First-principles data

We ran r2SCAN with spin-orbit coupling on monoclinic WO3 [P21/c] and found that its share of Rashba's pattern in the conduction edge's spins in r2SCAN is 0.00 % and its valley splitting of the valence edge in r2SCAN is 0.000 meV.
We ran r2SCAN with spin-orbit coupling on La17YBi6O36 [P1] and found that its share of Rashba's pattern in the conduction edge's spins in r2SCAN is 0.00 % and its valley splitting of the valence edge in r2SCAN is 0.000 meV.